{"compound": "BaCaAsF(100) slab", "space_group": "P4/nmm, No. 129", "system": "9.4 Å film", "method": "PBEsol", "E_vac − E_VBM [eV]": 2.99}
{"compound": "MnNiF6(11-20) slab", "space_group": "R-3, No. 148", "system": "12.4 Å film", "method": "PBEsol", "E_vac − E_VBM [eV]": 7.98}
{"compound": "Mg2Zn3S4Se", "space_group": "Imm2", "system": "(010) surface, 7.8 Å film", "method": "BLYP", "E_vac − E_VBM [eV]": 5.71}
{"compound": "Pb3Zn2S5(010) slab", "space_group": "C2/m, No. 12", "system": "8.2 Å film", "method": "HSE06", "E_vac − E_VBM [eV]": 5.41}
{"compound": "SrPdF6", "space_group": "R-3m", "system": "(11-20) surface, 14.5 Å film", "method": "optB88-vdW", "E_vac − E_VBM [eV]": 8.62}
{"compound": "BaAl2Te4(100) slab", "space_group": "P4/nbm, No. 125", "system": "16.9 Å film", "method": "PBEsol", "E_vac − E_VBM [eV]": 5.42}
{"compound": "BaV2O6", "space_group": "C2/m", "system": "(010) surface, 3.7 Å film", "method": "PBEsol", "E_vac − E_VBM [eV]": 6.92}
{"compound": "ordered MoS0.5Se1.5", "space_group": "Pmc21, No. 26", "system": "nanosheet, 2 layers", "method": "optB86b-vdW", "remark": "doubtful", "E_vac − E_VBM [eV]": 5.67}
{"compound": "Rb2VF2Cl4(110) slab", "space_group": "C2/m, No. 12", "system": "11.2 Å film", "method": "r2SCAN", "E_vac − E_VBM [eV]": 6.35}
{"compound": "Tl2Cu2HfS4(010) slab", "space_group": "C2/m, No. 12", "system": "5.6 Å film", "method": "r2SCAN", "E_vac − E_VBM [eV]": 4.65}
{"compound": "AlSCl", "space_group": "P3m1, No. 156", "system": "nanosheet, 2 layers", "method": "HSE06+D3", "remark": "doubtful", "E_vac − E_VBM [eV]": 8.79}
{"compound": "Ag2HgSiSe3Te(010) slab", "space_group": "Cm, No. 8", "system": "8.3 Å film", "method": "mBEEF", "E_vac − E_VBM [eV]": 6.08}